DFT results

vdW-DF3-opt1 gives trigonal HfSi₅CGe₅ (P3m1) (remark: doubtful: it includes the strain energy of another functional's geometry) a formation energy per atom of 0.29 eV atom⁻¹. MS0 gives trigonal Pb₃SrTa₂S₉ (P3̄m1) (remark: doubtful: it includes the strain energy of another functional's geometry) a formation energy per atom of -0.74 eV atom⁻¹. MACE-MPA-0+D3(BJ) (machine-learned potential) gives tetragonal K₂HgTiSe₄ (I4̄2m) a formation energy per atom of -0.97 eV atom⁻¹. r²SCAN predicts that RbAsS3 (Immm) has a formation energy per atom of -0.61 eV atom⁻¹.